Simulation summary

VAu [Pmma] | HSE06 | mean atomic volume: 15.1 Å³ per atom
Y₂MgO₄ [Fd-3m, No. 227] | OFR2 | mean atomic volume: 14.1 Å³ per atom
ZrNiCuSi2 [I-4m2], -1.2% uniaxial strain along [100] | HISS | mean atomic volume: 13.6 Å³ per atom
Al₃P₂Sb [Cm, No. 8] | r²SCAN+SOC | mean atomic volume: 23.2 Å³ per atom